Calculated properties

With r²SCAN+rVV10, we obtain for SnC₅ONH₄SCl (#2) an electric field gradient (EFG) Vzz at oxygen nuclei of 25.8 ×10²¹ V/m², a η of the EFG at O of 0.03, an O quadrupolar coupling constant CQ (absolute value) of 16.0 MHz, a highest pure quadrupole resonance frequency of oxygen of 4.80 MHz, an electric field gradient (EFG) Vzz at sulfur nuclei of 18.7 ×10²¹ V/m² and a η of the EFG at S of 0.17.
With r²SCAN shifted to the HSE06 gap, we obtain for GdErO2Se (P3m1) (remark: 4f levels left out) a photon energy hν at the 1 per micron onset of direct absorption of 3.89 eV, a calculated excess of the optical onset over the energy gap of 0.70 eV, a photon energy hν at the 10 per micron onset of direct absorption of 4.57 eV, a direct absorption coefficient at 589 nm of 0.00 per μm and a η_max of an ideal 0.5 μm thick solar cell (direct transitions only) of 0.4 %.
With r²SCAN, we obtain for TaCu₂Zn (#99) a ρλ along the worst axis of 9.74 ×10⁻¹⁶ Ω m².
Calculations on Y₄ZrN₅ (#87) with r²SCAN yield a plasma frequency ωp of 3.94 eV, a root mean square (RMS) electron velocity on the Fermi surface of 7.55 ×10⁵ m/s, a product of resistivity and mean free path of 24.3 ×10⁻¹⁶ Ω m², a minimum plasma frequency of 3.80 eV, a Drude plasma energy (maximum over directions) of 4.20 eV and a resistivity × MFP along the best axis of 21.5 ×10⁻¹⁶ Ω m².
With r²SCAN, we obtain for Cu₃PuSe₃ (#148) an absolute local spin moment on Pu including SOC of 4.67 Bohr magnetons.
With r²SCAN+rVV10, we obtain for Cs2Pr2ThTe6 (C2/m) an energy offset between the first and second valence bands of 0.00 eV.
Calculations on Ni6B2As (Immm) with r²SCAN yield a closest B–B contact distance of 1.83 angstrom, a dNN(Ni–B) of 2.01 angstrom and a dNN(Ni–As) of 2.28 angstrom.
With r²SCAN, we obtain for Ca₆Al₃Si₈N₁₈ (#1) a hydrostatic pressure coefficient of the energy gap of -7.3 meV/GPa, a calculated derivative of the band gap with respect to ln V of 1.20 eV, a calculated direct band gap deformation potential ∂Eg,dir/∂ln V of 1.31 eV and a bulk modulus under hydrostatic loading of 164 GPa.
With r²SCAN+U, we obtain for Li6CuB4O10 (P-1) a magnetization M of 0.05 μ_B/atom.
With HSE, we obtain for CsLiFe₂Cl₆ (#1) a calculated band gap Eg of 3.71 eV.
With r²SCAN, we obtain for NaLi₂AgS₂ (#72) an electron effective mass of 0.60 m₀.
Calculations on CaLa₈Rh₄ (#12) with r²SCAN yield an electric field gradient (EFG) Vzz at calcium nuclei of 1.07 ×10²¹ V/m², a η of the EFG at Ca of 0.57, a Ca quadrupolar coupling constant CQ (absolute value) of 1.06 MHz and a highest pure quadrupole resonance frequency of calcium of 0.219 MHz.